Task: estimate the harmonic transition-state theory on optB88-vdW//rev-vdW-DF2 result for the bond scission of adsorbed CH$_3$CCC(CH$_3$)O that gives CH$_3$CCCCH$_3$* and O* on molybdenum (110) (remark: the same calculation in rev-vdW-DF2 missed its lab check on barriers).
Answer: log10(k$_f$/s⁻¹) at 200 °C 11.0, log10(k$_f$/s⁻¹) at 300 °C 11.3, log10(k$_f$/s⁻¹) at 400 °C 11.6, log₁₀(k_−1/s⁻¹), reverse step, per site with θ = 1 for each reacting adsorbate, T = 300 °C -1.5 and log10 of the fraction of gas-phase collisions with the surface that lead to reaction at 300 °C 0.0

Q: What does harmonic transition-state theory on optB88-vdW//rev-vdW-DF2 give for the CHCHCO + O → CCHCO + OH reaction with all species adsorbed on Ru(0001) (remark: the same calculation in rev-vdW-DF2 missed its lab check on barriers)?
A: The log10 of the site-normalized forward rate constant in s⁻¹ at unit coverages, 200 °C is -2.5, the log10 of the site-normalized forward rate constant in s⁻¹ at unit coverages, 300 °C is 0.3, the log10 of the site-normalized forward rate constant in s⁻¹ at unit coverages, 400 °C is 2.2 and the log₁₀(k_−1/s⁻¹), reverse step, per site with θ = 1 for each reacting adsorbate, T = 300 °C is 4.6.

Q: What does harmonic transition-state theory on optB88-vdW//rev-vdW-DF2 give for Rh(acac)(CO)* → Rh(CO)* + acac* on Rh(111) (acac: acetylacetonate) (remark: the same calculation in rev-vdW-DF2 missed its lab check on barriers)?
A: The log10(k$_f$/s⁻¹) at 200 °C is 4.0, the log10(k$_f$/s⁻¹) at 300 °C is 5.7, the log10(k$_f$/s⁻¹) at 400 °C is 6.9 and the log₁₀(k_−1/s⁻¹), reverse step, per site with θ = 1 for each reacting adsorbate, T = 300 °C is 10.7.